Relaxed structures from a DFT study of the ligand transfer O* + SF4 → O-SF3* + F*, which hands F to a top Sc atom (originally bonded to 5 O) on bare bixbyite Sc2O3(111)

They can include metastable forms and reference structures, such as a clean host or a free molecule. Learned potentials proposed many of the starting structures, and made any amorphous part.

A slab (F4O72SSc48), relaxed in r2SCAN+rVV10 with the first 34 atoms held:
125
Lattice="13.8763 0 0 6.9381 12.0172 0 0 0 22.5" pbc="T T F"
O 6.898 2.085 6
O 8.621 4.931 6
O 5.295 5.001 6
O 10.243 1.831 6.31
O 3.403 2.231 6.31
O 7.169 7.955 6.31
O 14.059 1.939 6.417
O 8.526 10.889 6.417
O 19.044 11.206 6.417
O 15.714 4.765 6.463
O 10.146 8.044 6.463
O 15.769 11.226 6.463
Sc 6.938 4.006 6.726
Sc 1.949 0.896 6.787
Sc 12.126 1.24 6.786
Sc 6.74 9.881 6.786
Sc 5.207 1.409 6.898
Sc 10.053 3.804 6.898
Sc 5.555 6.804 6.898
Sc 8.414 1.132 7.011
Sc 13.979 3.92 7.026
Sc 3.711 4.165 7.011
Sc 8.689 6.721 7.011
Sc 10.282 9.968 7.026
Sc 17.368 10.146 7.026
O 13.538 6.071 7.293
Sc 15.597 6.64 7.262
Sc 11.828 7.207 7.261
O 15.726 8.689 7.293
O 12.365 9.275 7.293
Sc 14.204 10.188 7.261
O 12.027 3.328 7.557
O 18.856 8.752 7.557
O 10.745 11.954 7.557
O 6.593 0.078 7.725
O 10.498 5.682 7.74
O 3.711 6.258 7.744
O 5.366 3.086 7.999
O 8.518 3.123 7.991
O 6.923 5.823 7.988
O 12.258 0.859 8.788
O 1.584 0.994 8.797
O 7.037 10.127 8.804
O 14.202 3.929 9.046
O 10.162 9.759 9.046
O 17.274 10.34 9.036
O 8.809 0.731 9.152
O 3.144 4.024 9.205
O 8.837 7.294 9.217
O 15.413 6.788 9.288
O 12.034 7.298 9.272
O 14.178 9.969 9.273
Sc 12.351 2.893 9.591
Sc 13.556 5.871 9.609
Sc 19.054 9.267 9.57
Sc 12.19 9.36 9.59
Sc 10.196 11.862 9.563
Sc 15.882 8.831 9.665
Sc 6.942 0.008 9.769
Sc 10.409 6.022 9.777
Sc 17.329 6.015 9.783
Sc 6.961 12.012 9.818
Sc 10.615 0.189 9.908
Sc 7.263 6.114 9.922
Sc 1.751 2.745 10.011
Sc 8.629 2.667 9.962
Sc 4.919 3.208 9.959
Sc 8.427 9.141 10.037
O 6.613 2.044 10.289
O 8.784 4.74 10.263
O 5.39 5.242 10.301
O 12.002 11.295 10.344
O 11.961 4.75 10.379
O 17.666 8.004 10.385
O 3.562 1.68 10.532
O 10.599 2.25 10.533
O 6.615 8.046 10.548
O 13.792 1.869 10.787
O 8.629 11.146 10.829
O 19.342 10.942 10.853
O 12.307 8.889 11.547
O 13.893 6.182 11.573
O 15.446 8.99 11.612
O 17.093 5.766 11.84
O 10.287 6.37 11.832
O 14.213 11.949 11.805
O 17.026 11.98 11.793
O 1.935 3.274 12.013
O 8.706 8.774 12.133
O 8.389 2.816 12.182
Sc 6.612 1.82 12.322
O 5.072 3.333 12.293
Sc 9.005 4.787 12.287
Sc 5.151 5.36 12.307
O 7.263 5.92 12.285
Sc 3.44 1.897 12.541
Sc 6.886 7.872 12.506
Sc 12.458 10.898 12.498
Sc 12.116 5.27 12.558
Sc 17.066 7.91 12.561
Sc 10.312 1.944 12.688
Sc 15.244 5.22 12.686
Sc 10.8 8.189 12.682
Sc 18.645 11.229 12.726
Sc 14.024 2.138 12.784
Sc 13.903 8.048 12.826
Sc 8.903 10.804 12.873
Sc 15.594 10.793 12.869
O 5.022 0.785 13.064
O 12.206 1.155 13.114
O 10.642 3.931 13.075
O 5.106 7.281 13.114
O 1.766 0.818 13.162
O 10.684 10.196 13.213
O 13.63 4.062 13.272
O 17.363 9.807 13.288
O 15.515 7.028 13.572
O 12.199 7.081 13.558
O 13.892 9.951 13.582
O 6.636 10.212 13.595
F 9.122 0.689 13.951
F 8.502 9.886 14.912
S 6.696 10.269 15.115
F 19.019 10.871 15.234
F 7.213 11.71 15.481
